DFT results

dehydrated amorphous SiO₂ with strained, exposed Si sites and 1.4 free OH/nm², surface O atom (bonded to 2 Si, and to Hf of the adsorbate; 0.8 Å below the adsorbate-free surface's top heavy atom) beside intact adsorbed Hf(OMe)4, coverage 0.69 per nm² / r²SCAN+rVV10 (remark: one small patch, and a learned potential made the glass; the surface is metastable, as it has a lower form; at best metastable, as a reacted form is lower) / shortest O–Si bond length: 1.67 Å / distance from O to its farthest bonded Si neighbor: 1.88 Å / d(O–Hf_ads): 2.07 Å